Calculated properties

amorphous InZnO_x (In/Zn = 1/3), In atom (bonded to 5 O; 3.37 Å from the defect) at an O vacancy (charge +2; the missing O was bonded to 1 In and 3 Zn; nearest metals Zn at 2.1 Å, In at 2.2 Å, Zn at 2.3 Å, Zn at 2.4 Å and In at 3.4 Å) by HSE06 on r2SCAN geometries (remark: such values missed their lab check, which had only other elements; a learned potential made the glass; includes a lasting rearrangement of the glass) -> nuclear quadrupole interaction constant C_Q(¹¹⁵In) -107 MHz
amorphous In-Ga-Zn oxide (In:Ga:Zn = 4:1:1), In atom (bonded to 4 O; 2.87 Å from the defect) at an O vacancy holding one H (charge -1; as H on metal; the missing O was bonded to 3 In and 1 Ga; nearest metals In at 2.2 Å, In at 2.2 Å, Ga at 2.6 Å, In at 2.9 Å and In at 3.0 Å) by LAK on r2SCAN geometries (remark: such values missed their lab check, which had only other elements; a learned potential made the glass; metals trap two of the electrons, and in HSE06 such forms are almost never as stable as charge +1; includes a lasting rearrangement of the glass) -> nuclear quadrupole interaction constant C_Q(¹¹⁵In) 138 MHz
amorphous phase of In-Ga-Zn-O with 3:1:2 cation stoichiometry, In atom (bonded to 5 O; 3.02 Å from the defect) at an O vacancy holding two H (charge +2; as one H on metal and a hydroxyl; the missing O was bonded to 4 In; nearest metals In at 2.0 Å, In at 2.2 Å, In at 2.3 Å, In at 2.5 Å and Ga at 3.5 Å) by LAK on r2SCAN geometries (remark: such values missed their lab check, which had only other elements; a learned potential made the glass; includes a lasting rearrangement of the glass; the sign means little, as η is near 1) -> nuclear quadrupole interaction constant C_Q(¹¹⁵In) 133 MHz
amorphous phase of In-Ga-Zn-O with 2:2:1 cation stoichiometry, In atom (bonded to 5 O; 3.88 Å from the defect) at interstitial H (charge +1; as a hydroxyl; nearest metals In at 2.6 Å, In at 2.8 Å, In at 2.9 Å, In at 3.0 Å and Ga at 3.1 Å) by HSE06 on r2SCAN geometries (remark: such values missed their lab check, which had only other elements; a learned potential made the glass) -> nuclear quadrupole interaction constant C_Q(¹¹⁵In) -214 MHz
amorphous phase of In-Ga-Zn-O with 2:1:1 cation stoichiometry, In atom (with a share of the trapped electrons; neighbours O at 2.06, 2.08 and 2.18 Å; nearest metal In at 2.81 Å; 1.26 Å from the defect) at an O vacancy (charge 0; the missing O was bonded to 2 In and 2 Zn; nearest metals In at 1.3 Å, In at 1.8 Å, Zn at 2.3 Å, Zn at 2.7 Å and Ga at 3.5 Å) by DFT (r2SCAN) (remark: such values missed their lab check, which had only other elements; a learned potential made the glass; includes a lasting rearrangement of the glass; the sign means little, as η is near 1) -> nuclear quadrupole interaction constant C_Q(¹¹⁵In) 254 MHz, quadrupolar asymmetry parameter ηQ 0.94
amorphous phase of In-Ga-Zn-O with 5:1:3 cation stoichiometry, In atom (bonded to 5 O; to 6 O without the defect; 2.33 Å from the defect) at an O vacancy (charge 0; the missing O was bonded to 3 In and 1 Ga; nearest metals In at 2.0 Å, In at 2.1 Å, In at 2.3 Å, Ga at 2.6 Å and In at 3.5 Å) by DFT (r2SCAN) (remark: such values missed their lab check, which had only other elements; a learned potential made the glass; it may ionize in a larger cell) -> nuclear quadrupole interaction constant C_Q(¹¹⁵In) -169 MHz, quadrupolar asymmetry parameter ηQ 0.58
amorphous InZnO_x (In/Zn = 1/2), In atom (bonded to 5 O; 3.31 Å from the defect) at interstitial H (charge +1; as a hydroxyl; nearest metals Zn at 2.5 Å, Zn at 2.5 Å, In at 2.7 Å, In at 2.9 Å and Zn at 3.1 Å) by HSE06 on r2SCAN geometries (remark: such values missed their lab check, which had only other elements; a learned potential made the glass; includes a lasting rearrangement of the glass) -> nuclear quadrupole interaction constant C_Q(¹¹⁵In) -211 MHz
amorphous phase of In-Ga-Zn-O with 5:1:6 cation stoichiometry, In atom (bonded to 5 O; 3.72 Å from the defect) at an O vacancy holding one H (charge +1; as H on metal; the missing O was bonded to 1 In, 1 Ga and 1 Zn; nearest metals Zn at 1.8 Å, Ga at 2.0 Å, In at 2.7 Å, Zn at 3.3 Å and Zn at 3.4 Å) by DFT (r2SCAN) (remark: such values missed their lab check, which had only other elements; a learned potential made the glass) -> nuclear quadrupole interaction constant C_Q(¹¹⁵In) -258 MHz, quadrupolar asymmetry parameter ηQ 0.61
amorphous phase of In-Ga-Zn-O with 1:1:4 cation stoichiometry, In atom (bonded to 5 O at 2.08 to 2.31 Å), undefected host, quenched structure no. 2 by r2SCAN with semicore states (remark: such values missed their lab check, which had only other elements; a learned potential made the glass) -> nuclear quadrupole interaction constant C_Q(¹¹⁵In) -234 MHz
amorphous phase of In-Ga-Zn-O with 10:1:1 cation stoichiometry, In atom (bonded to 6 O; 3.69 Å from the defect) at interstitial H (charge -1; as a hydroxyl; nearest metals In at 2.6 Å, Ga at 2.7 Å, In at 2.7 Å, In at 3.1 Å and Zn at 3.2 Å) by DFT (r2SCAN) (remark: such values missed their lab check, which had only other elements; a learned potential made the glass; metals trap two of the electrons, and in HSE06 such forms are almost never as stable as charge +1; includes a lasting rearrangement of the glass) -> nuclear quadrupole interaction constant C_Q(¹¹⁵In) 127 MHz, quadrupolar asymmetry parameter ηQ 0.50
amorphous InGaO_x (In/Ga = 1/1), In atom (bonded to 6 O at 2.08 to 2.58 Å), undefected host, quenched structure no. 2 by HSE06 on r2SCAN geometries (remark: such values missed their lab check, which had only other elements; a learned potential made the glass) -> nuclear quadrupole interaction constant C_Q(¹¹⁵In) 327 MHz
a-InGaZnO4 (cooling rate 270 K/ps), In atom (bonded to 6 O; 2.54 Å from the defect) at interstitial H (charge -1; as a hydroxyl; nearest metals Zn at 2.5 Å, In at 2.5 Å, In at 2.7 Å, Zn at 2.7 Å and Zn at 2.8 Å) by DFT (r2SCAN) (remark: such values missed their lab check, which had only other elements; a learned potential made the glass; the structure isn't a minimum in HSE06; it may ionize in a larger cell; metals trap two of the electrons, and in HSE06 such forms are almost never as stable as charge +1; includes a lasting rearrangement of the glass) -> nuclear quadrupole interaction constant C_Q(¹¹⁵In) -113 MHz, quadrupolar asymmetry parameter ηQ 0.47
amorphous phase of In-Ga-Zn-O with 4:2:3 cation stoichiometry, In atom (bonded to 5 O; to 6 O without the defect; 3.99 Å from the defect) at an O vacancy (charge +2; the missing O was bonded to 1 In, 2 Ga and 1 Zn; nearest metals In at 2.2 Å, Ga at 2.2 Å, Ga at 2.4 Å, Zn at 3.1 Å and Ga at 3.2 Å) by DFT (r2SCAN) (remark: such values missed their lab check, which had only other elements; a learned potential made the glass; the structure isn't a minimum in HSE06) -> nuclear quadrupole interaction constant C_Q(¹¹⁵In) -264 MHz, quadrupolar asymmetry parameter ηQ 0.75
amorphous InZnO_x (In/Zn = 1/1), In atom (bonded to 4 O; to 5 O without the defect; 2.71 Å from the defect) at an O vacancy (charge +2; the missing O was bonded to 3 In and 1 Zn; nearest metals Zn at 2.1 Å, In at 2.2 Å, In at 2.5 Å, In at 2.7 Å and Zn at 3.4 Å) by DFT (r2SCAN) (remark: such values missed their lab check, which had only other elements; a learned potential made the glass) -> nuclear quadrupole interaction constant C_Q(¹¹⁵In) -294 MHz, quadrupolar asymmetry parameter ηQ 0.14
amorphous In-Ga oxide (In:Ga = 3:1), In atom (bonded to 6 O; 3.67 Å from the defect) at an O vacancy (charge +2; the missing O was bonded to 2 In and 1 Ga; nearest metals In at 2.4 Å, In at 2.5 Å, Ga at 3.0 Å, In at 3.2 Å and Ga at 3.4 Å) by LAK on r2SCAN geometries (remark: such values missed their lab check, which had only other elements; a learned potential made the glass; the sign means little, as η is near 1) -> nuclear quadrupole interaction constant C_Q(¹¹⁵In) -209 MHz
amorphous InZnO_x (In/Zn = 5/1), In atom (bonded to 5 O at 2.08 to 2.24 Å) (the higher in coupling of 2 such), undefected host, quenched structure no. 2 by r2SCAN with semicore states (remark: such values missed their lab check, which had only other elements; a learned potential made the glass) -> nuclear quadrupole interaction constant C_Q(¹¹⁵In) 320 MHz
amorphous In2O3, In atom (bonded to 6 O; to 5 O without the defect; 3.32 Å from the defect) at interstitial H (charge -1; as a hydroxyl; nearest metals In at 2.6 Å, In at 2.7 Å, In at 2.8 Å, In at 2.8 Å and In at 3.1 Å) by HSE06 on r2SCAN geometries (remark: such values missed their lab check, which had only other elements; a learned potential made the glass; it may ionize in a larger cell; metals trap two of the electrons, and in HSE06 such forms are almost never as stable as charge +1; includes a lasting rearrangement of the glass) -> nuclear quadrupole interaction constant C_Q(¹¹⁵In) -199 MHz
amorphous In-Ga-Zn oxide (In:Ga:Zn = 1:3:2), In atom (bonded to 5 O; 3.84 Å from the defect) at an O vacancy (charge +2; the missing O was bonded to 3 Ga; nearest metals Ga at 1.7 Å, Ga at 1.9 Å, Zn at 3.1 Å, Zn at 3.3 Å and Ga at 3.4 Å) by LAK on r2SCAN geometries (remark: such values missed their lab check, which had only other elements; a learned potential made the glass; includes a lasting rearrangement of the glass) -> nuclear quadrupole interaction constant C_Q(¹¹⁵In) -241 MHz
amorphous InGaO_x (In/Ga = 1/2), In atom (bonded to 6 O at 2.02 to 2.36 Å), undefected host, quenched structure no. 1 by DFT (r2SCAN) (remark: such values missed their lab check, which had only other elements; a learned potential made the glass) -> nuclear quadrupole interaction constant C_Q(¹¹⁵In) -328 MHz, quadrupolar asymmetry parameter ηQ 0.63
amorphous InGaO_x (In/Ga = 2/1), In atom (bonded to 6 O at 2.11 to 2.32 Å), undefected host, quenched structure no. 2 by LAK on r2SCAN geometries (remark: such values missed their lab check, which had only other elements; a learned potential made the glass) -> nuclear quadrupole interaction constant C_Q(¹¹⁵In) -169 MHz
amorphous phase of In-Ga-Zn-O with 3:1:1 cation stoichiometry, In atom (neighbours O at 2.00, 2.05, 2.08 and 2.14 Å; nearest metal Zn at 2.86 Å; 2.61 Å from the defect) at interstitial H (charge +1; as a hydroxyl; nearest metals In at 2.6 Å, In at 2.7 Å, In at 2.8 Å, Ga at 2.8 Å and In at 3.0 Å) by LAK on r2SCAN geometries (remark: such values missed their lab check, which had only other elements; a learned potential made the glass) -> nuclear quadrupole interaction constant C_Q(¹¹⁵In) -296 MHz, quadrupolar asymmetry parameter ηQ 0.46
amorphous phase of In-Ga-Zn-O with 1:3:6 cation stoichiometry, In atom (with a share of the trapped electrons; neighbours O at 2.09, 2.18, 2.32, 2.57 and 2.61 Å; nearest metal Zn at 2.78 Å; 1.91 Å from the defect) at an O vacancy (charge 0; the missing O was bonded to 1 In and 2 Zn; nearest metals Zn at 1.6 Å, Zn at 1.7 Å, In at 1.9 Å, Zn at 3.0 Å and Zn at 3.0 Å) by LAK on r2SCAN geometries (remark: such values missed their lab check, which had only other elements; a learned potential made the glass) -> nuclear quadrupole interaction constant C_Q(¹¹⁵In) -322 MHz, quadrupolar asymmetry parameter ηQ 0.41
amorphous In-Zn oxide (In:Zn = 2:1), In atom (bonded to 5 O at 2.07 to 2.31 Å), defect-free, quenched sample 1 by r2SCAN with semicore states (remark: such values missed their lab check, which had only other elements; a learned potential made the glass) -> nuclear quadrupole interaction constant C_Q(¹¹⁵In) 423 MHz
amorphous phase of In-Ga-Zn-O with 1:2:1 cation stoichiometry, In atom (with a share of the trapped electrons; neighbours O at 2.09, 2.12 and 2.21 Å; nearest metal Ga at 2.56 Å; 6.19 Å from the defect) at interstitial H (charge -1; as a hydroxyl; nearest metals Zn at 2.3 Å, Ga at 2.4 Å, Zn at 2.9 Å, In at 2.9 Å and Ga at 3.0 Å) by LAK on r2SCAN geometries (remark: such values missed their lab check, which had only other elements; a learned potential made the glass; metals trap two of the electrons, and in HSE06 such forms are almost never as stable as charge +1; includes a lasting rearrangement of the glass) -> nuclear quadrupole interaction constant C_Q(¹¹⁵In) -401 MHz, quadrupolar asymmetry parameter ηQ 0.53
amorphous In-Zn oxide (In:Zn = 1:5), In atom (bonded to 6 O at 2.13 to 2.35 Å), defect-free, quenched sample 2 by DFT (r2SCAN) (remark: such values missed their lab check, which had only other elements; a learned potential made the glass) -> nuclear quadrupole interaction constant C_Q(¹¹⁵In) -181 MHz, quadrupolar asymmetry parameter ηQ 0.80
amorphous phase of In-Ga-Zn-O with 3:2:1 cation stoichiometry, In atom (bonded to 5 O; 3.16 Å from the defect) at interstitial H (charge -1; as a hydroxyl; nearest metals Ga at 2.3 Å, Zn at 2.5 Å, Ga at 2.6 Å, In at 2.8 Å and In at 2.8 Å) by DFT (r2SCAN) (remark: such values missed their lab check, which had only other elements; a learned potential made the glass; metals trap two of the electrons, and in HSE06 such forms are almost never as stable as charge +1; includes a lasting rearrangement of the glass) -> nuclear quadrupole interaction constant C_Q(¹¹⁵In) -104 MHz, quadrupolar asymmetry parameter ηQ 0.88
amorphous In-Ga-Zn oxide (In:Ga:Zn = 1:1:2), In atom (bonded to 6 O; 3.15 Å from the defect) at an O vacancy holding one H (charge -1; as H on metal; the missing O was bonded to 1 In, 1 Ga and 2 Zn; nearest metals In at 1.7 Å, In at 2.1 Å, Zn at 2.2 Å, Ga at 2.7 Å and Zn at 3.2 Å) by HSE06 on r2SCAN geometries (remark: such values missed their lab check, which had only other elements; a learned potential made the glass; metals trap two of the electrons, and in HSE06 such forms are almost never as stable as charge +1; includes a lasting rearrangement of the glass) -> nuclear quadrupole interaction constant C_Q(¹¹⁵In) -281 MHz